{"compound": "BiRh₃O₆", "space_group": "Cmmm, orthorhombic", "method": "r2SCAN", "resistivity times mean free path along worst axis [×10⁻¹⁶ Ω m²]": 40.5}